According to EAM (force field), Ta₇Mo (No. 139) (+0.5% biaxial strain parallel to (001)) has a volume of 17.7 Å³/atom.

According to vdW-DF2, PbSe₃ (No. 11) has a volume of 34.5 Å³/atom.

At the PBEsol level, TiMoTaC₃ (No. 156) (at p = 8 GPa) shows a volume of 10.1 Å³/atom.

According to PET-OMat-S (machine-learned potential), Ti₅TaRu₆ (No. 65) has a volume of 14.9 Å³/atom.